Calculated properties

When CuBeO₂ (P4₂/mmc, no. 131) is calculated with r²SCANh, the largest atomic magnetic moment is 0.68 μB, the spontaneous magnetization is 0.00 T and the min(E_non-FM) − EFM is -8 meV per magnetic atom.